Calculated properties

1. Ca3ZnO4 (Amm2): G0W0+BSE optical transition energy (median) 7.300 eV
2. BaFeS2O8 (P-3m1), -0.75% uniaxial strain along [0001]: r2SCAN0 maximum atom-resolved spin moment 3.676 μB
3. Mg3GaSn4 (Pmmm), (001) in-plane biaxial strain of -0.5%: r2SCAN longest Ga bond length in the first coordination shell 3.236 Å
4. ScCoC (P42/mmc), spins alternating (110) planes: r2SCAN-L (remark: doubtful) net spin moment 0.00 Bohr magnetons per atom
5. C5H4N2O3Se2 (P-1): rVV10 CBM effective mass 3.03 m_e
6. CrHg3 (I4/mmm): PBEsol (remark: not the ground state) compression modulus 70 GPa
7. CsUTiTe5 (Pmma), (001) biaxial strain, ε_∥ = +2.4%, ε_⊥ = 0: PBEsol theoretical bandgap energy 0.00 eV
8. Pt10PbGe (Pmmm): r2SCAN+rVV10 average DOS within approximately ±0.4 eV of the Fermi level 0.763 states/eV per atom
9. FePdP (P4/nmm): r2SCAN-L ΔH_f -0.41 eV per atom
10. cubic KNbO3, under uniaxial strain of -0.5% in the [001] direction: PBEsol optical transition energy (median) 5.105 eV, E_strained − E_unstrained 0.422 meV/atom, uniaxial normal stress (compression negative) -1.999 GPa
11. Mo5Cu2 (C2/m): HSE06 average DOS within approximately ±0.2 eV of the Fermi level 0.465 states/eV per atom
12. CuSbSeTe (R-3m): rev-vdW-DF2 ΔH_f -0.10 eV per atom
13. TaNbPt (P4/nmm): SevenNet-l3i5 (machine-learned potential) C44 47.69 GPa, Poisson's ratio (Voigt–Reuss–Hill average) 0.396, polycrystalline longitudinal sound velocity 4.080 km/s, aggregate shear-wave velocity V_S 1.692 km/s, elastic Debye temperature θ_D 219.3 K
14. ScAsO4 (P21/c): r2SCAN ΔH_f -2.40 eV per atom
15. Nb3VO8 (Pmmm): PBEsol (remark: doubtful) V/N 11.3 Å³/atom
16. CaAl2Te4 (I422), (110) in-plane biaxial strain of +2%: AM05 theoretical bandgap energy 1.39 eV
17. Ti4CoAu (P4/mmm): EAM (force field) (remark: doubtful: it relaxed to a cell whose proportions differ from the given one's by over 8%; without LO-TO splitting) highest optical phonon frequency at Γ 279 cm-1
18. Cu2ZnO4 (Fd-3m): HSE06 theoretical bandgap energy 1.48 eV
19. C5H6N2O5 (P-1), (001) in-plane biaxial strain of -1.2%: r2SCAN+D3(BJ) longest C bond length in the first coordination shell 1.496 Å, strain perpendicular to the (001) plane 1.159 %
20. BaTl2Se2O8 (R-3m): HSE06 (remark: doubtful: two programs disagree under PBEsol) reciprocal of the direction-averaged inverse hole effective mass 2.717 m_e
21. FePdS2 (P-6m2), at 8 GPa: PET-OMat-S (machine-learned potential) V/N 14.5 Å³/atom
22. Pt5Cu (P-6m2): r2SCAN calculated density 19.38 g cm⁻³, mean nearest-neighbour distance 2.683 Å, unit-cell parameter a 2.723 Å, unit cell dimension c 13.86 Å, average of the 12 shortest interatomic distances from the Pt site 2.775 Å
23. FeCo6Ga3 (P21/m), under uniaxial strain of +1.5% in the [100] direction: PBEsol net spin moment 0.92 Bohr magnetons per atom
24. Hf4MnPd3 (P4/mmm): r2SCAN+rVV10 ΔH_f -0.51 eV per atom
25. RePd6Au2 (C2/m), -0.5% biaxial strain in the (010) plane: r2SCAN average DOS within approximately ±0.2 eV of the Fermi level 1.074 states/eV per atom, E_strained − E_unstrained 0.431 meV/atom, average in-plane stress (tensile positive) -0.961 GPa
26. CaInF6 (Fm-3m), (001) in-plane biaxial strain of -3%: MACE-MPA-0 (machine-learned potential) E_strained − E_unstrained 7.353 meV/atom, average in-plane stress (tensile positive) -2.114 GPa
27. AgNi3Cu2 (P-3m1), using the CoNi3Cu2 cell parameters: HSEsol average DOS within approximately ±0.4 eV of the Fermi level 0.233 states/eV per atom, spin polarisation in the vicinity of the Fermi level 2.05 %, maximum atom-resolved spin moment 0.859 μB
28. ordered Pd4Te0.5S0.5 (P-4): PET-OMAD-S (machine-learned potential) V/N 15.7 Å³/atom
29. MnFePtCo (Imm2), -3.6% uniaxial strain along [100]: SevenNet-l3i5 (machine-learned potential) V/N 12.0 Å³/atom
30. Al8N3As4Sb (P3m1): MACE-MPA-0 (machine-learned potential) (remark: doubtful: it relaxed to a cell whose proportions differ from the given one's by over 8%) compression modulus 85 GPa
31. SrSnN2O8 (C2/m): SOGGA11-X theoretical bandgap energy 7.02 eV
32. Na3CrI6 (P-31c): PBEsol (remark: without LO-TO splitting) highest optical phonon frequency at Γ 229 cm-1